Calculated properties

crystal & theory & closest Au separation at the energetically most favourable adsorption site [Å] & Δz from the clean surface's topmost atom, at the most stable binding site [Å] & Bader charge in the ground-state adsorption site [e] & magnitude of the Hirshfeld atomic spin population N↑ − N↓ of the adatom at the minimum-energy site [μB] & ΔE(hcp − fcc) [eV] \\
\hline
isolated P adatom on Au(111) & r²SCAN+rVV10 & 2.34 & 1.54 & 0.19 & 0.00 & 0.211 \\